r2SCAN+rVV10 run on Pb2(CN2)Br2 in C2/m finished: shortest C–N bond length = 1.23 angstrom, shortest Pb–N bond length = 2.54 angstrom, shortest Pb–Br bond length = 3.04 angstrom
r²SCAN run on Cr3 In1 Pd12 in P4/mmm, #123 finished: shortest Pd–Pd distance = 2.74 angstrom, shortest Cr–Pd bond length = 2.75 angstrom, shortest Pd–In bond length = 2.77 angstrom
r2SCAN+rVV10 run on Ag1 As2 In3 S2 in P-4m2, #115 finished: shortest In–S bond length = 2.52 angstrom, shortest Ag–S bond length = 2.54 angstrom, shortest In–As bond length = 2.61 angstrom
r2SCAN+rVV10 run on C14H18N12NiO8 in P-1, #2 finished: shortest O–H bond length = 0.97 angstrom, shortest C–H bond length = 1.08 angstrom, shortest C–O bond length = 1.25 angstrom, shortest N–N distance = 1.31 angstrom, shortest C–N bond length = 1.33 angstrom, shortest Ni–O bond length = 2.04 angstrom
r2SCAN+rVV10 run on As2 Ba6 P1 in P2_1/c, #14 finished: shortest Ba–P bond length = 3.06 angstrom, shortest Ba–As bond length = 3.25 angstrom
r²SCAN run on HfIn in P4/mmm finished: shortest Hf–Hf distance = 3.10 angstrom, shortest In–In distance = 3.10 angstrom
r²SCAN run on C2 Cu1 N1 Zr4 in R-3m, #166 finished: shortest Zr–C bond length = 2.30 angstrom, shortest Zr–N bond length = 2.34 angstrom, shortest Zr–Cu bond length = 2.76 angstrom
r²SCAN run on Ca3 Ga2 Rh1 in Pnma, #62 finished: shortest Rh–Ga bond length = 2.46 angstrom, shortest Ca–Rh bond length = 2.99 angstrom
r²SCAN run on Au1 Ca4 Cu1 in C2/c, #15 finished: shortest Ca–Cu bond length = 2.94 angstrom, shortest Ca–Au bond length = 3.05 angstrom
r²SCAN run on Al3 Au2 Ti3 in Pmmm, #47 finished: shortest Au–Al bond length = 2.78 angstrom, shortest Ti–Al bond length = 2.78 angstrom, shortest Ti–Ti distance = 2.81 angstrom
r2SCAN+rVV10 run on Ba3 P2 Se8 in P-3m1, #164 finished: shortest P–Se bond length = 2.16 angstrom, shortest Ba–Se bond length = 3.17 angstrom
r2SCAN+U run on Ba1 Cr1 O6 U1 in C2, #5 finished: shortest Cr–O bond length = 1.83 angstrom, shortest U–O bond length = 2.03 angstrom, shortest Ba–O bond length = 2.70 angstrom
r2SCAN+rVV10 run on Ba1 In1 Rb2 Sb2 in Pmc2_1, #26 finished: shortest In–Sb bond length = 2.88 angstrom, shortest Ba–Sb bond length = 3.55 angstrom, shortest Rb–Sb bond length = 3.58 angstrom
r²SCAN run on Ba3LaAg4 in Pm finished: shortest Ag–Ag distance = 2.96 angstrom, shortest La–Ag bond length = 3.18 angstrom, shortest Ba–Ag bond length = 3.37 angstrom
r²SCAN run on Bi2 Sc5 Sn2 in Cmce, #64 finished: shortest Sc–Sn bond length = 2.91 angstrom, shortest Sc–Bi bond length = 3.00 angstrom
r²SCAN run on Cr1 In1 Pd14 in P4/mmm, #123 finished: shortest Cr–Pd bond length = 2.75 angstrom, shortest Pd–Pd distance = 2.75 angstrom, shortest Pd–In bond length = 2.78 angstrom
r²SCAN run on C1 Sc5 Se4 in I4/m, #87 finished: shortest Sc–C bond length = 2.26 angstrom, shortest Sc–Se bond length = 2.69 angstrom
r2SCAN+U+rVV10 run on Cl4 Cs1 Fe1 Rb1 in P-1, #2 finished: shortest Fe–Cl bond length = 2.29 angstrom, shortest Rb–Cl bond length = 3.25 angstrom, shortest Cs–Cl bond length = 3.45 angstrom
r²SCAN run on V12ZnSn3 in Pmmm finished: shortest V–V distance = 2.39 angstrom, shortest V–Zn bond length = 2.70 angstrom, shortest V–Sn bond length = 2.78 angstrom
r²SCAN run on Y12Ni6In in Im-3 finished: shortest Ni–Ni distance = 2.34 angstrom, shortest Y–Ni bond length = 2.67 angstrom, shortest Y–In bond length = 3.48 angstrom
r²SCAN run on Cu1 Ge3 Sr2 Zn4 in P-4m2, #115 finished: shortest Cu–Zn bond length = 2.53 angstrom, shortest Zn–Ge bond length = 2.53 angstrom, shortest Sr–Ge bond length = 3.26 angstrom
r²SCAN run on V3Ni4Pt4 in Immm finished: shortest Ni–Ni distance = 2.54 angstrom, shortest Ni–Pt bond length = 2.55 angstrom, shortest V–Pt bond length = 2.57 angstrom, shortest V–Ni bond length = 2.58 angstrom
r²SCAN run on Ga2 Rh1 Sc1 in Cmcm, #63 finished: shortest Rh–Ga bond length = 2.53 angstrom, shortest Sc–Rh bond length = 2.72 angstrom
r²SCAN run on Ni2As3 in R-3c finished: shortest Ni–As bond length = 2.33 angstrom